Simulation summary

Compound  Case  Method  Remark  ¹⁷O C_Q [MHz]  Asymmetry parameter of the nuclear quadrupole interaction
amorphous InGaZnO<sub>4</sub>  O atom (bonded to 2 In and 2 Ga; 2.44 Å from the defect) at an O vacancy (charge 0; the missing O was bonded to 1 In, 1 Ga and 1 Zn; nearest metals In at 1.8 Å, Zn at 1.9 Å, Ga at 2.3 Å, In at 2.9 Å and In at 3.5 Å)  DFT-r2SCAN  such values missed their lab check; a learned potential made the glass  3.38  0.81